First-principles data

r2SCAN+U+rVV10 run on monoclinic HgTi2Br6 (space group C2/m) finished: electron effective mass mn* (density of states) = 4.6 mₑ, effective DOS Nc (T = 300 K) = 2.5e+20 per cm³, ΔE to next CB (same spin) = 0.04 eV, energy separation to the opposite-spin conduction band minimum = 0.59 eV, hole eff. mass = 1.3 mₑ, mdh* = 1.0 mₑ
DFT-r2SCAN run on triclinic PtP2O7 (space group P-1) finished: electron effective mass mn* (density of states) = 1.5 mₑ, effective DOS Nc (T = 300 K) = 4.8e+19 per cm³, splitting between the lowest and second-lowest conduction bands = 0.29 eV, hole eff. mass = 2.4 mₑ, mdh* = 2.4 mₑ, 300 K effective density of valence-band states NV = 9.5e+19 per cm³
DFT-r2SCAN run on monoclinic NaGd(NH2)4 (space group C2/c) finished: electron effective mass mn* (density of states) = 0.47 mₑ, effective DOS Nc (T = 300 K) = 8.1e+18 per cm³, ΔE to next CB (same spin) = 0.80 eV, hole eff. mass = 6.9 mₑ, mdh* = 8.1 mₑ, 300 K effective density of valence-band states NV = 5.8e+20 per cm³
DFT-r2SCAN run on trigonal CdGeIrO6 (space group P-31c) finished: electron effective mass mn* (density of states) = 3.7 mₑ, effective DOS Nc (T = 300 K) = 1.8e+20 per cm³, ΔE to next CB (same spin) = 0.00 eV, hole eff. mass = 3.4 mₑ, mdh* = 5.1 mₑ, 300 K effective density of valence-band states NV = 2.9e+20 per cm³
DFT-r2SCAN run on monoclinic Cs3Ba(AsO4)2 (space group C2/m) finished: electron effective mass mn* (density of states) = 5.2 mₑ, effective DOS Nc (T = 300 K) = 2.9e+20 per cm³, ΔE to next CB (same spin) = 3.77 eV, energy separation to the opposite-spin conduction band minimum = 3.54 eV, hole eff. mass = 13 mₑ, mdh* = 11 mₑ
DFT-r2SCAN run on monoclinic Na2CrO4·4H2O (space group P2_1/c) finished: electron effective mass mn* (density of states) = 18 mₑ, effective DOS Nc (T = 300 K) = 2e+21 per cm³, splitting between the lowest and second-lowest conduction bands = 0.00 eV, mdh* = 28 mₑ, 300 K effective density of valence-band states NV = 3.7e+21 per cm³, ΔE(VB1–VB2) = 0.00 eV
r2SCAN+rVV10 run on rhombohedral BTe (space group R-3m) finished: electron effective mass mn* (density of states) = 0.83 mₑ, effective DOS Nc (T = 300 K) = 1.9e+19 per cm³, splitting between the lowest and second-lowest conduction bands = 0.22 eV, hole eff. mass = 0.54 mₑ, mdh* = 0.76 mₑ, 300 K effective density of valence-band states NV = 1.7e+19 per cm³
r2SCAN+rVV10 run on tetragonal ordered Rb2Se0.8S0.2 (space group I4/m) finished: electron effective mass mn* (density of states) = 0.33 mₑ, effective DOS Nc (T = 300 K) = 4.8e+18 per cm³, splitting between the lowest and second-lowest conduction bands = 1.07 eV, hole eff. mass = 6.2 mₑ, mdh* = 18 mₑ, 300 K effective density of valence-band states NV = 1.9e+21 per cm³
r2SCAN+rVV10 run on orthorhombic Na2PdTe2 (space group Cmc2_1) finished: electron effective mass mn* (density of states) = 1.9 mₑ, effective DOS Nc (T = 300 K) = 6.7e+19 per cm³, splitting between the lowest and second-lowest conduction bands = 0.24 eV, hole eff. mass = 0.87 mₑ, mdh* = 1.3 mₑ, 300 K effective density of valence-band states NV = 3.6e+19 per cm³
r2SCAN+rVV10 run on monoclinic Sr4Bi2O (space group P2_1/m) finished: electron effective mass mn* (density of states) = 0.12 mₑ, effective DOS Nc (T = 300 K) = 1e+18 per cm³, splitting between the lowest and second-lowest conduction bands = 0.41 eV, hole eff. mass = 0.42 mₑ, mdh* = 0.70 mₑ, 300 K effective density of valence-band states NV = 1.5e+19 per cm³
r2SCAN+U run on orthorhombic WPO5 (space group P2_12_12_1) finished: electron effective mass mn* (density of states) = 5.3 mₑ, effective DOS Nc (T = 300 K) = 3e+20 per cm³, ΔE to next CB (same spin) = 0.00 eV, energy separation to the opposite-spin conduction band minimum = 0.18 eV, hole eff. mass = 1.6 mₑ, mdh* = 2.9 mₑ
r2SCAN+rVV10 run on triclinic C13H17NO3 (space group P-1) finished: electron effective mass mn* (density of states) = 3.6 mₑ, effective DOS Nc (T = 300 K) = 1.7e+20 per cm³, splitting between the lowest and second-lowest conduction bands = 0.28 eV, hole eff. mass = 10 mₑ, mdh* = 9.6 mₑ, 300 K effective density of valence-band states NV = 7.5e+20 per cm³
DFT-r2SCAN run on monoclinic Sc2Se2S (space group C2/m) finished: electron effective mass mn* (density of states) = 1.3 mₑ, effective DOS Nc (T = 300 K) = 3.9e+19 per cm³, splitting between the lowest and second-lowest conduction bands = 0.10 eV, hole eff. mass = 0.54 mₑ, mdh* = 0.57 mₑ, 300 K effective density of valence-band states NV = 1.1e+19 per cm³
DFT-r2SCAN run on tetragonal ordered Ba0.875Sr0.125TiO3 (space group I4mm) finished: electron effective mass mn* (density of states) = 1.3 mₑ, effective DOS Nc (T = 300 K) = 3.7e+19 per cm³, splitting between the lowest and second-lowest conduction bands = 0.01 eV, hole eff. mass = 1.6 mₑ, mdh* = 3.1 mₑ, 300 K effective density of valence-band states NV = 1.4e+20 per cm³
r2SCAN+rVV10 run on K3CeSb2Te6 (space group C2/m) finished: electron effective mass mn* (density of states) = 3.6 mₑ, effective DOS Nc (T = 300 K) = 1.7e+20 per cm³, ΔE to next CB (same spin) = 0.00 eV, energy separation to the opposite-spin conduction band minimum = 0.10 eV, mdh* = 20 mₑ, 300 K effective density of valence-band states NV = 2.2e+21 per cm³
DFT-r2SCAN run on orthorhombic LiO2 (space group Pbca) finished: electron effective mass mn* (density of states) = 9.2 mₑ, effective DOS Nc (T = 300 K) = 7e+20 per cm³, splitting between the lowest and second-lowest conduction bands = 0.00 eV, hole eff. mass = 3.0 mₑ, mdh* = 2.7 mₑ, 300 K effective density of valence-band states NV = 1.1e+20 per cm³